Formula; Case; Functional; Remark; Ballistic conductance per area (across the (001) plane) [×10¹⁵ S/m²]; Ballistic conductance per area (across the (110) plane) [×10¹⁵ S/m²]; Ballistic conductance per area (across the (111) plane) [×10¹⁵ S/m²]
Heusler YPd₂Pb; after r2SCAN structural relaxation; r2SCAN meta-GGA; the lattice has imaginary phonons at 295 K in one or more functionals; 0.564; 0.560; 0.572